Calculated properties

Crystal & Space group & System & Method & Remark & Result \\
\hline
cubic Sr2AgBi & #225 & (110) slab, 5.6 Å thick layer & TM & - & work function φ 2.96 eV \\
hexagonal ordered Na0.5Li0.5O & #194 & - & PBEsol & - & formation energy -1.30 eV atom⁻¹ \\
L10 manganese aluminum & - & Fe atom occupying a Mn lattice site, site fraction 1/16 & PBEsol & doubtful: it relaxed to a cell whose proportions differ from the given one's by over 8% & substitution energy -0.12 eV \\
tetragonal HfRh6Ga & #123 & neutral Rh monovacancy (site 1 of 2), simulation box of 32 atoms & r²SCAN+D3(BJ)-ATM & - & density of states N(E) averaged over approximately E_F ± 0.4 eV 0.849 states/eV per atom \\
H4MnPO5F & P-1 & - & r²SCAN & - & largest atomic spin magnetic moment 4.428 μB \\
rhombohedral Nb3W2Mo2 & #166 & - & PET-OMAD-S (machine-learned potential) & - & stiffness matrix element C44 83.47 GPa; Poisson's ratio (Hill) 0.351; isotropic aggregate V_P 5.101 km/s; polycrystalline shear wave velocity 2.442 km/s; elastic Debye temperature θ_D 322.7 K \\
monoclinic InGaAlSb3 & #3 & Cd atom occupying a Ga lattice site, site fraction 1/4 & r²SCAN & - & lattice constant a 6.286 Å; cell length b 6.290 Å; lattice parameter c 10.04 Å; ⟨d⟩ from the doped site to its 4 NNs 2.794 Å; lattice volume change on a per-atom basis 1.256 % \\
tetragonal Hf4CuGa & #124 & neutral interstitial B, 24-atom supercell, referenced to the pure elements & rev-vdW-DF2 & doubtful: it includes the strain energy of another functional's geometry & formation energy -0.01 eV \\
tetragonal YMn2Pd9 & #123 & Zn atom occupying a Pd lattice site (site 2 of 4), site fraction 1/18 & MACE-MPA-0 (machine-learned potential) & not the ground state & substitution energy -0.89 eV \\
monoclinic PtPd8Zn2 & #12 & - & SevenNet-0 (machine-learned potential) & - & formation energy -0.24 eV atom⁻¹ \\
monoclinic Nb6W & #12 & - & PET-OMAD-S (machine-learned potential) & - & elastic Debye temperature θ_D 230.4 K \\
tetragonal IrRh4Al5 & #123 & (110) slab, 8.4 Å thick layer & HSE06 & doubtful: it includes the strain energy of another functional's geometry & surface energy 2.13 J/m2 \\
FePtNi2 & I-4m2 & (100) surface, 3.6 Å film & HSE06 & doubtful: it includes the strain energy of another functional's geometry & surface energy 2.01 J/m2 \\
tetragonal Y2Sc2In2O & #139 & W atom occupying a Sc lattice site, 25% W doping & LDA & doubtful: the average over energy may be far from the value at the Fermi level itself, and can even change the other way & density of states N(E) averaged over approximately E_F ± 0.4 eV 0.654 states/eV per atom \\
tetragonal MgY2Ga2 & #127 & (100) slab, 3.7 Å thick layer & HSE06 & - & work function φ 3.04 eV \\
orthorhombic Mg3Y2Co2 & #65 & (100) slab, 3.7 Å thick layer & HSE06 & - & work function φ 3.20 eV \\